## CaCeF6 (P42/m)
DFT-r2SCAN results
E_f: -4.08 eV/atom